Simulation summary

crystal & space group & system & method & remark & result \\
\hline
InGaZnO4 (amorphous, low density, 5.53 g/cm³) & - & O atom (bonded to 3 In and 1 Zn; 3.16 Å from the defect) at interstitial H (charge -1; as a hydroxyl; nearest metals Zn at 2.3 Å, In at 2.5 Å, In at 2.6 Å, In at 3.0 Å and Ga at 3.5 Å) & r²SCAN & not checked against measurements; a learned potential made the glass; metals trap two of the electrons, and in HSE06 such forms are almost never as stable as charge +1; includes a lasting rearrangement of the glass; without the cell's charged background, about 0.2 eV higher per unit of positive charge; with the core hole its sign may differ & initial-state O 1s binding-energy shift (relative to its element's mean in the defect-free film) 0.07 eV; initial-state O 1s binding-energy shift (relative to the same atom without the defect) -0.33 eV \\
alpha-quartz SiO2 & P3221 & interstitial Cu, net spin 0 μB at charge +1 and 1 μB at charge 0 & HISS + one-dimensional multiphonon theory with HSE06 coupling & one charge is never the lowest (negative U); one vibration describes it poorly; from an extrapolated curve; near or past the s-wave limit, so it only shows fast capture; such values missed their lab check badly, and real capture can be far faster & direct multiphonon capture cross-section at 300 K (electron capture at charge +1) 2.4e-11 cm² \\
surface reaction RuO(OH)* + H* ⟶ RuO* + H2O* on the Ru(0001) slab & - & - & rev-vdW-DF2 & this method missed its lab check; the saddle is only one stage's, and another may be higher; DFT didn't follow the whole path; the saddle is mainly another motion than the bond's breaking & activation barrier from the separately adsorbed reactants 1.17 eV \\
Pca2_1 HfO2 (110) slab in vacuum (8 cation layers) & - & polar along c, each face carrying 1 H2O per 36 Å² surface cell & PBEsol on r2SCAN+rVV10 geometries & not checked against measurements & energy relative to the bulk monoclinic (P21/c) phase and free H2O at 0 K 274.9 meV per cation; energy of the crystal that it was cut from relative to the bulk monoclinic (P21/c) phase 60.0 meV per cation \\